Calculated properties

compound	case	functional	remark	Gibbs free energy of activation ΔG‡ at 25 °C for the greatest climb from the reactants or any previously reached minimum [kJ/mol]	log10 of the Eyring rate constant per bond (s⁻¹) at 25 °C and 1 M etchant
silicon–hydrogen bond cleavage by the OH⁻ ion in water for silicon modeled as a SiH(SiH$_3$)$_2$-H cluster	explicit solvation by 2 further H2O, 1 mol dm⁻³ etchant, by an associative mechanism	DLPNO-CCSD(T)/CBS//B3LYP-D4 plus ωB97M-V/SMD solvation	this method missed its lab check; rough, as its top isn't a saddle	63.3	1.7